Simulation summary

Compound	Space group	Case	Method	Valence band maximum below the vacuum level [eV]
Bi2SF4	R-3m	(10-17) surface	r2SCAN+rVV10	6.20
(110) Gd2Ni2O7 surface	Fd-3m, no. 227	-	r2SCAN meta-GGA	4.26